First-principles data

We ran HSE06 hybrid DFT on NaLi2Zr3Rh3Sn3 (space group Imm2) and found that its average distance between Na and its 8 nearest neighbours is 2.835 Å.